Simulation summary

HfZrFe4 (F-43m), neutral Zr vacancy, 24-atom cell, from the pure elements / r²SCAN-L (remark: doubtful: it includes the strain energy of another functional's geometry) / energy of formation 3.24 eV
AlGaAsSb (#1), point defect Sb_As^0 (site 2 of 3), 36 atoms per supercell, pure elements as reference / PET-OMat-S (machine-learned potential) / energy of formation 0.50 eV